| Crystal | Symmetry | Case | Method | Result |
|---|---|---|---|---|
| zinc-blende GaAs | F-43m | Pt on Ga's site, charge -2, spin 1/2, about Cs symmetry, nucleus: Ga with 4 As at 2.44 to 2.48 Å, 4.02 Å from the atom with the most spin, mean of 2 alike | r²SCAN on HSE06 geometries | spin-up minus spin-down electron count in the atom's Voronoi cell 0.018 electrons |
| 4H-SiC | P6_3mc, No. 186 | substitutional Sc impurity at the Si site adjacent to a substitutional vanadium impurity at the Si site, 4H polytype, charge +1, spin 1/2, on the quasi-cubic site of Si and the quasi-cubic site of Si, about C1 symmetry, nucleus: V with 4 C at 1.83 to 1.93 Å, part of the defect, 5.13 Å from the atom with the most spin | PBEsol on HSE06 geometries | spin-up minus spin-down electron count in the atom's Voronoi cell -0.003 electrons |
| monoclinic HfO2 | P2_1/c, No. 14 | nearest-neighbor C_O–La_Hf pair, charge +2, spin 1/2, on the O site with 3 Hf at a mean 2.08 Å, about C1 symmetry, nucleus: Hf with 7 O at 2.04 to 2.26 Å and 1 C at 2.47 Å, 2.47 Å from the atom with the most spin | PBEsol on HSE06 geometries | spin-up minus spin-down electron count in the atom's Voronoi cell 0.047 electrons |
| monoclinic ZrO2 | - | nearest-neighbor N_O–Nb_Zr pair, charge -1, spin 1/2, on the O site with 4 Zr at a mean 2.21 Å, about C1 symmetry, nucleus: Zr with 7 O at 2.05 to 2.28 Å, 3.43 Å from the atom with the most spin | HSE06 | spin-up minus spin-down electron count in the atom's Voronoi cell 0.005 electrons; s-orbital spin population in the atom's PAW sphere 0.002 electrons; integrated d spin density inside the atomic PAW sphere 0.004 electrons |
| zircon-type HfSiO4 | - | point defect Mn_Hf, charge -1, spin 2, about C2v symmetry, nucleus: O with 1 Si at 1.64 Å, 1 Mn at 1.97 Å and 1 Hf at 2.28 Å, 1.97 Å from the atom with the most spin, mean of 2 alike | r²SCAN on HSE06 geometries | spin-up minus spin-down electron count in the atom's Voronoi cell -0.005 electrons |
| Hf1 O4 Zr1 | Pc, No. 7 | nearest-neighbor Mg_Hf–Ta_Hf pair, polar orthorhombic phase, Hf and Zr in alternate (001) planes, charge -2, spin 1/2, about C1 symmetry, nucleus: Ta with 7 O at 2.01 to 2.31 Å, part of the defect and with the most spin | r²SCAN on HSE06 geometries | spin-up minus spin-down electron count in the atom's Voronoi cell 0.639 electrons |
| tetragonal rutile SnO2 | - | nearest-neighbor Ga_Sn–Sb_Sn pair, charge +1, spin 1/2, about Cs symmetry, nucleus: Sn with 6 O at 2.00 to 2.18 Å, 2.18 Å from the atom with the most spin | r²SCAN on HSE06 geometries | spin-up minus spin-down electron count in the atom's Voronoi cell -0.007 electrons |
| diamond cubic Si | Fd-3m | Au on Si's site next to Bi on Si's site, charge -1, spin 1/2, about C1 symmetry, nucleus: Au with 3 Si at 2.35 to 2.38 Å and 1 Bi at 2.78 Å, part of the defect, 2.38 Å from the atom with the most spin | DD-PBE0 on HSE06 geometries | spin-up minus spin-down electron count in the atom's Voronoi cell 0.170 electrons |
| periclase (MgO) | - | nearest-neighbor F_O–Ti_Mg pair, charge 0, spin 3/2, about Cs symmetry, nucleus: Ti with 5 O at 2.22 to 2.23 Å and 1 F at 2.28 Å, part of the defect and with the most spin | PBEsol on HSE06 geometries | spin-up minus spin-down electron count in the atom's Voronoi cell 1.978 electrons |
| wurtzite AlN | P6_3mc, No. 186 | nearest-neighbor C_N–Zr_Al pair, charge -1, spin 1/2, about Cs symmetry, nucleus: Zr with 4 N at 2.09 to 2.78 Å and 1 C at 2.14 Å, part of the defect and with the most spin | PBEsol on HSE06 geometries | spin-up minus spin-down electron count in the atom's Voronoi cell 0.374 electrons |
| beta-Ga2O3 | C2/m, No. 12 | nearest-neighbor Al_Ga–Ca_Ga pair, charge +1, spin 1, on the Ga site with 6 O at a mean 2.00 Å and the Ga site with 6 O at a mean 2.00 Å, about C1 symmetry, nucleus: Ca with 6 O at 2.12 to 2.31 Å, part of the defect, 2.31 Å from the atom with the most spin | PBEsol on HSE06 geometries | spin-up minus spin-down electron count in the atom's Voronoi cell -0.005 electrons |
| cubic diamond (C) | - | point defect Li_C, charge 0, spin 3/2, about C3v symmetry, nucleus: C with 3 C at 1.49 Å and 1 Li at 1.78 Å, 2.93 Å from the atom with the most spin, mean of 3 alike | r²SCAN on HSE06 geometries | spin-up minus spin-down electron count in the atom's Voronoi cell 0.428 electrons |